First-principles data

| Formula | Space group | System | Functional | Remark | Result |
|---|---|---|---|---|---|
| cubic Cr₄TaTi | #216 | under biaxial strain of +2% in the (110) plane, other dimensions fixed | MACE-MPA-0 (machine-learned potential) | - | lowest Γ-point phonon frequency excluding acoustic modes (imaginary reported as negative) 109.9 cm⁻¹ |
| Li2Mg2TlGaO6 | C2 | -0.75% biaxial strain in the (001) plane | PBEsol | - | static dielectric constant 20.1 |
| tetragonal IrPd₃Sc₄ | #123 | - | PBEsol | - | bulk modulus B0 135 GPa |
| tetragonal Ge₂Nb₂Y | #139 | - | LDA | without LO-TO splitting | ω_max(Γ) 290 cm⁻¹ |